Simulation summary

Task: estimate the harmonic transition-state theory on optB88-vdW//rev-vdW-DF2 result for the reaction Ru(cymene)* + O* → Ru* + cyclo[C(CH(CH3)2)CH(O)CHC(CH3)CHCH]* on Ru(0001) (cymene: p-cymene) (remark: the same calculation in rev-vdW-DF2 missed its lab check on barriers; the saddle is only one stage's, and another may be higher; DFT didn't follow the whole path).
Answer: log10 of the forward rate constant in s⁻¹ (200 °C, per site at unit coverages) -10.7, log10 of the forward rate constant in s⁻¹ (300 °C, per site at unit coverages) -6.8, log10 of the forward rate constant in s⁻¹ (400 °C, per site at unit coverages) -4.0 and log10 of the backward rate constant in s⁻¹ (300 °C, per site at unit coverages) 5.9

Q: What does harmonic transition-state theory on r2SCAN+rVV10//rev-vdW-DF2 give for decomposition of adsorbed MoO(OH)I₂ to adsorbed MoOI₂ and adsorbed OH on the Mo(321) surface (remark: the same calculation in rev-vdW-DF2 missed its lab check on barriers; a bond is so stretched that an adsorbate may be little more than its pieces; the barrier may be far too high, as the path may not begin at the reactant's lowest pose)?
A: The log10 of the forward rate constant in s⁻¹ (200 °C) is 7.9, the log10 of the forward rate constant in s⁻¹ (300 °C) is 8.8, the log10 of the forward rate constant in s⁻¹ (400 °C) is 9.4 and the log10 of the backward rate constant in s⁻¹ (300 °C, per site at unit coverages) is 2.2.